DFT results

[r²SCAN+rVV10] Ni3Cu2Ga intermetallic (Cmmm), (010) surface plane, film thickness 10.9 Å: work function φ = 4.83 eV
[HSE06] FeNi6 intermetallic (R-3), (11-20) surface plane, film thickness 9.8 Å: work function φ = 4.17 eV